| Crystal | Case | Method | Remark | V(r = 0.2 Å) [eV] | V(r = 0.25 Å) [eV] | V(r = 0.3 Å) [eV] | V(r = 0.35 Å) [eV] | V(r = 0.4 Å) [eV] | V(r = 0.45 Å) [eV] |
|---|---|---|---|---|---|---|---|---|---|
| an isolated pair of neutral F and Rh atoms | lowest electronic state found, relative to the separate atoms | scalar-relativistic ωB97M-V | not checked against measurements | 7653.8 | 4743.1 | 3085.2 | 2105.6 | 1498.5 | 1095.9 |